Simulation summary

compound	symmetry	theory	result
Cu2CdSiSe2S2	C2	HSE06 hybrid DFT	theoretical smallest valence-to-conduction band separation at the same k-point 1.87 eV
Fe3Al13	#161	r2SCAN meta-GGA	theoretical density 3.77 g/cm³; decomposition energy (negative if stable) 15 meV atom⁻¹; cohesive energy 3.95 eV atom⁻¹; electronic density of states at the Fermi level N(EF) 0.42 per eV per atom